Calculated properties

GGA-PBEsol predicts that SnMg4SiO8 (F-43m) has a cell volume per atom of 10.4 A^3/atom.